Calculated properties

According to HSE06 on r2SCAN geometries, an O atom (bonded to 2 Ga and 1 Zn at 1.80 to 1.94 Å) in amorphous Ga-Zn oxide (Ga:Zn = 1:1) (defect-free, quenched sample 8) (remark: such values missed their lab check; a learned potential made the glass) has a ¹⁷O quadrupole coupling constant (C_Q) of 5.42 MHz.